Simulation summary

[DFT-r2SCAN] BaMg6Cd2 in P4/mmm: Ba 5p orbital occupancy per atom = 6.0, centre of gravity of the occupied Ba 5p states with respect to the Fermi energy = -13.91 eV, Cd 4d orbital occupancy per atom = 10, centre of gravity of the occupied Cd 4d states with respect to the Fermi energy = -9.08 eV
[r2SCAN+rVV10] C28H30N4O14S2 in P-1: mean atoms-in-molecules (AIM) charge on C = 0.30 e, mean atoms-in-molecules (AIM) charge on H = 0.29 e, mean atoms-in-molecules (AIM) charge on O = -1.31 e, mean atoms-in-molecules (AIM) charge on N = -1.34 e, mean atoms-in-molecules (AIM) charge on S = 3.39 e
[DFT-r2SCAN] Sc2ZrAuN in P4/mmm: Sc 3d orbital occupancy per atom = 1.8, centre of gravity of the occupied Sc 3d states with respect to the Fermi energy = -2.05 eV, Zr 4d orbital occupancy per atom = 2.9, centre of gravity of the occupied Zr 4d states with respect to the Fermi energy = -2.09 eV, Au 5d orbital occupancy per atom = 9.5, centre of gravity of the occupied Au 5d states with respect to the Fermi energy = -4.59 eV
[DFT-r2SCAN] rhombohedral Ca3SiO5 in R3m: mean Ca Bader volume = 12.3 Å3, mean Si Bader volume = 2.8 Å3, mean O Bader volume = 16.2 Å3
[DFT-r2SCAN] Ce(SH)2Cl in P2_1/m: formation energy = -1.4 eV per atom
[DFT-r2SCAN] MgTiAu4 in P4/mmm: total magnetic moment per atom = 0.0 μB per atom
[DFT-r2SCAN] tetragonal MnFeAs: imaginary part of the interband dielectric function at 0.5 eV = 17, imaginary part of the interband dielectric function at 0.75 eV = 26, imaginary part of the interband dielectric function at 1 eV = 26, imaginary part of the interband dielectric function at 1.25 eV = 26, imaginary part of the interband dielectric function at 1.5 eV = 27, imaginary part of the interband dielectric function at 2 eV = 22
[DFT-r2SCAN] BiGa(SeO3)3 in P2_12_12_1: energy above the ground-state hull = 0.0 meV per atom, atomization energy per atom = 3.89 eV per atom, crystallographic density D_x = 5.27 g/cm3, formation enthalpy with spin-orbit coupling = -1.122 eV per atom
[r2SCAN+rVV10] Cu4ZrTe4 in I-42m: V_zz at the Zr nucleus = -1.15 ×10²¹ V/m², Zr quadrupolar asymmetry parameter η_Q = 0.00, magnitude of e²qQ/h at the Zr site = 4.88 MHz, max. NQR freq. (Zr) = 1.46 MHz, V_zz at the Te nucleus = -8.88 ×10²¹ V/m², Te quadrupolar asymmetry parameter η_Q = 0.30
[DFT-r2SCAN] Sc5CSe4 in I4/mmm: formation energy = -1.6 eV per atom
[r2SCAN+rVV10 shifted to the HSE06 gap] Ca3Bi2 in P-3m1: computed excess of the optical onset over the energy gap = 0.45 eV, optical absorption edge at 10 μm⁻¹ (direct transitions only) = 2.02 eV, coefficient of direct absorption for 589 nm light = 19 per μm, ideal solar cell efficiency for a 0.5 μm thick absorber with direct absorption only = 23.6 %
[DFT-r2SCAN] EuMnNH2 in P4/mmm: magnitude of e²qQ/h at the N site = 0.457 MHz, max. NQR freq. (N) = 0.343 MHz, V_zz at the H nucleus = 0.72 ×10²¹ V/m², H quadrupolar asymmetry parameter η_Q = 0.15, magnitude of e²qQ/h at the H site = 0.049 MHz, max. NQR freq. (H) = 0.039 MHz